Calculated properties

formula; symmetry; system; method; remark; result
beta-Si3N4; -; Hg_{Si} defect, charge -3, spin 1/2, about Cs symmetry, nucleus: N with 3 Si at 1.74 to 1.75 Å, 3.33 Å from the atom with the most spin, mean of 2 alike; DD-PBE0 on HSE06 geometries; this charge is never the stable one; "isotropic ¹⁴N hyperfine coupling a 3.54 MHz; axial ¹⁴N hyperfine coupling b (A∥ = a + 2b) 0.95 MHz; quadrupole coupling eQVzz/h of ¹⁴N -2.45 MHz; net spin on the atom (in its Voronoi cell) 0.029 electrons"
GaN; -; V_{Ga}-Mn_{Ga} pair, charge +2, spin 5/2, about Cs symmetry, nucleus: N with 3 Ga at 1.93 Å, 3.89 Å from the atom with the most spin, mean of 2 alike; PBEsol on HSE06 geometries; "a state with opposed spins is lower; the ground state is unsure; not a gapped ground state in this method"; "isotropic ¹⁴N hyperfine coupling a 4.84 MHz; axial ¹⁴N hyperfine coupling b (A∥ = a + 2b) 6.25 MHz; quadrupole coupling eQVzz/h of ¹⁴N 3.00 MHz; net spin on the atom (in its Voronoi cell) 0.715 electrons"
wurtzite AlN; P63mc; Ga on Al's site next to Li on Al's site, charge 0, spin 1, about Cs symmetry, nucleus: N with 2 Al at 1.89 Å, 1 Ga at 1.93 Å and 1 Li at 2.27 Å, 3.46 Å from the atom with the most spin; r²SCAN on HSE06 geometries; in a test radical the isotropic part was over 25% off the all-electron value; "isotropic ¹⁴N hyperfine coupling a 20.7 MHz; axial ¹⁴N hyperfine coupling b (A∥ = a + 2b) 15.7 MHz"
rutile SnO2; P4_2/mnm; Zn_{Sn}-N_{O} pair, charge +2, spin 1/2, about C1 symmetry, nucleus: N with 2 O at 1.35 to 1.36 Å and 1 Zn at 2.17 Å, part of the defect and with the most spin; r²SCAN on HSE06 geometries; in a test radical the isotropic part was over 25% off the all-electron value; "isotropic ¹⁴N hyperfine coupling a 54.7 MHz; axial ¹⁴N hyperfine coupling b (A∥ = a + 2b) 39.0 MHz"
MgO; Fm-3m; N on O's site next to Ti on Mg's site, charge -1, spin 1, about C2 symmetry, nucleus: N with 5 Mg at 2.05 to 2.07 Å and 1 Ti at 2.08 Å, part of the defect, 2.08 Å from the atom with the most spin; HSE06; -; "isotropic ¹⁴N hyperfine coupling a -1.76 MHz; axial ¹⁴N hyperfine coupling b (A∥ = a + 2b) 0.88 MHz; quadrupole coupling eQVzz/h of ¹⁴N 0.56 MHz; field-gradient asymmetry η 0.02; net spin on the atom (in its Voronoi cell) 0.030 electrons; net s spin on the atom (in its PAW sphere) -0.001 electrons"
hexagonal BN; -; N_{B}-C_{B} pair, at the measured lattice, charge 0, spin 1/2, about C1 symmetry, nucleus: N with 1 N at 1.40 Å and 2 B at 1.43 to 1.47 Å, 1.4 Å from the atom with the most spin; PBEsol on HSE06 geometries; -; "isotropic ¹⁴N hyperfine coupling a -3.60 MHz; axial ¹⁴N hyperfine coupling b (A∥ = a + 2b) 2.63 MHz; quadrupole coupling eQVzz/h of ¹⁴N 3.50 MHz; net spin on the atom (in its Voronoi cell) 0.050 electrons"
cubic Y2O3; Ia-3; Ca on Y's site next to N on O's site, charge +1, spin 1/2, on the Y site with 6 O at a mean 2.28 Å, about C1 symmetry, nucleus: N with 1 O at 1.39 Å, 1 Ca at 2.36 Å and 2 Y at 2.45 to 2.61 Å, part of the defect and with the most spin; PBEsol on HSE06 geometries; -; "isotropic ¹⁴N hyperfine coupling a 14.5 MHz; axial ¹⁴N hyperfine coupling b (A∥ = a + 2b) 31.1 MHz; quadrupole coupling eQVzz/h of ¹⁴N -6.94 MHz; net spin on the atom (in its Voronoi cell) 0.651 electrons"
4H-SiC; P6_3mc; Si_{C}-N_{C} pair, 4H polytype, charge 0, spin 1/2, on the hexagonal site of C and the quasi-cubic site of C, about Cs symmetry, nucleus: N with 4 Si at 1.88 to 1.91 Å, part of the defect, 1.91 Å from the atom with the most spin; r²SCAN on HSE06 geometries; "this charge is never the stable one; in a test radical the isotropic part was over 25% off the all-electron value"; "isotropic ¹⁴N hyperfine coupling a 84.3 MHz; axial ¹⁴N hyperfine coupling b (A∥ = a + 2b) 0.90 MHz"